Formula; Case; Functional; Remark; Result
I2 adsorbed on Si-terminated MnP-type RhSi(011) (axes b < a < c); -; RPBE//rev-vdW-DF2; "the same calculation in rev-vdW-DF2 missed its lab check on binding energies; some starts fell apart, so it may be short-lived"; "harmonic free energy of adsorption at 10 Pa (200 °C) 0.55 eV; harmonic free energy of adsorption at 10 Pa (300 °C) 0.78 eV; harmonic free energy of adsorption at 10 Pa (400 °C) 1.01 eV"
atomic N adsorbed on Ru(10-15); -; optB88-vdW//rev-vdW-DF2; the same calculation in rev-vdW-DF2 missed its lab check; formation energy (against NH3(g) and H2(g)) -0.32 eV
SiCl4 on a (2×1)-O overlayer at threefold hollows on Mo(110), θ_O = 1/2 ML; adsorbed without dissociation, 0.89/nm²; r2SCAN+rVV10; at best metastable, as a reacted form is lower in r2SCAN+rVV10; "net Bader charge on the adsorbate 0.00 e; work function change on adsorption -0.37 eV"
pristine (001) facet of monoclinic-phase HfO2; ordered monolayer of the carboxylic acid C7H6O2 (R-COOH → RCOO* + H*, R = phenyl, H* on a surface anion); BEEF-vdW on rev-vdW-DF2 geometries; "this kind of calculation missed its lab check; at one density or more, includes a rearrangement of the surface"; packing density with the lowest energy per molecule (out of 2.53 and 3.79) 2.53 molecules/nm²